{"compound": "U2Nb", "space_group": "I4/mmm", "method": "DFT (PBEsol)", "energy of formation [eV per atom]": 0.15}